First-principles data

CaLaRh4Ge4 (P4/mmm) was studied in r2SCAN, where its Ca 3d projected DOS at the Fermi level (states/eV per Ca atom) equals 0.30, its La 5d projected DOS at the Fermi level (states/eV per La atom) equals 1.05, its La 4f projected DOS at the Fermi level (states/eV per La atom) equals 0.063, its Rh 4d projected DOS at the Fermi level (states/eV per Rh atom) equals 0.41, its Ge 4s projected DOS at the Fermi level (states/eV per Ge atom) equals 0.027 and its Ge 4p projected DOS at the Fermi level (states/eV per Ge atom) equals 0.25. tetragonal SrAgAu₂In (No. 119) was studied in r2SCAN, where its Sr 4d projected DOS at the Fermi level (states/eV per Sr atom) equals 0.32, its Ag 4d projected DOS at the Fermi level (states/eV per Ag atom) equals 0.037, its Au 5d projected DOS at the Fermi level (states/eV per Au atom) equals 0.064, its In 5s projected DOS at the Fermi level (states/eV per In atom) equals 0.091 and its In 5p projected DOS at the Fermi level (states/eV per In atom) equals 0.57. orthorhombic TiNbP (No. 62) was studied in r2SCAN, where its Ti 3d projected DOS at the Fermi level (states/eV per Ti atom) equals 0.77, its Nb 4d projected DOS at the Fermi level (states/eV per Nb atom) equals 0.46 and its P 3p projected DOS at the Fermi level (states/eV per P atom) equals 0.075. Within r2SCAN, hexagonal Sr₂RuGa₃ (No. 194) is found to have a Sr 4d projected DOS at the Fermi level (states/eV per Sr atom) of 0.37, a Ru 4d projected DOS at the Fermi level (states/eV per Ru atom) of 0.92, a Ga 4s projected DOS at the Fermi level (states/eV per Ga atom) of 0.035 and a Ga 4p projected DOS at the Fermi level (states/eV per Ga atom) of 0.44. Within r2SCAN, TbNi2B2 (C2/c) is found to have a Tb 5d projected DOS at the Fermi level (states/eV per Tb atom) of 0.55, a Ni 3d projected DOS at the Fermi level (states/eV per Ni atom) of 0.44 and a B 2p projected DOS at the Fermi level (states/eV per B atom) of 0.29. hexagonal Fe₃GaAs (No. 187) was studied in r2SCAN, where its Fe 3d projected DOS at the Fermi level (states/eV per Fe atom) equals 0.62, its Ga 4s projected DOS at the Fermi level (states/eV per Ga atom) equals 0.041, its Ga 4p projected DOS at the Fermi level (states/eV per Ga atom) equals 0.19, its As 4s projected DOS at the Fermi level (states/eV per As atom) equals 0.026 and its As 4p projected DOS at the Fermi level (states/eV per As atom) equals 0.27. monoclinic Cu₃Au₈ (No. 12) was studied in r2SCAN, where its Cu 3d projected DOS at the Fermi level (states/eV per Cu atom) equals 0.11 and its Au 5d projected DOS at the Fermi level (states/eV per Au atom) equals 0.083. Within r2SCAN, BaLa3Ru (Pmmm) is found to have a Ba 5d projected DOS at the Fermi level (states/eV per Ba atom) of 1.33, a La 5d projected DOS at the Fermi level (states/eV per La atom) of 1.12, a La 4f projected DOS at the Fermi level (states/eV per La atom) of 0.080 and a Ru 4d projected DOS at the Fermi level (states/eV per Ru atom) of 0.18.